Simulation summary

V2WRh (P4/mmm), Ru on the Rh site, 1 in 8 by r2SCAN => lattice constant a 3.039 Å, lattice constant c 6.061 Å, mean distance from the doped site to its 8 nearest neighbours 2.634 Å, change in volume per atom -0.129 %
ScZn2 (P6/mmm) by r2SCAN+rVV10 => volume 16.9 Å³ per atom
Ta2NbWS8 (Pmm2), neutral Ta vacancy (site 2 of 2), 24-atom cell by optB88-vdW => density of states within about 0.4 eV of the Fermi level 0.523 states/eV per atom
BaYAgSSe2 (Cmcm) by HSE06 => computed widest gap near the Fermi level 2.199 eV, computed gap between filled and empty levels 2.199 eV
SrPd2Al (P6_3/mmc) by PET-OMAD-S (machine-learned potential) (remark: without LO-TO splitting) => highest zone-center phonon frequency 297 cm⁻¹
GeSi11C2 (Cm) by HISS => density of states within about 0.4 eV of the Fermi level 0.009 states/eV per atom
Fe5Ga (C2/m), (110)-oriented surface, 10.4 Å film by HSE06 => net magnetic moment 2.41 μB per atom
CsMgBr3 (P6_3/mmc), (10-10)-oriented surface, 6.5 Å film by MS-PBEl => computed smallest direct gap 4.855 eV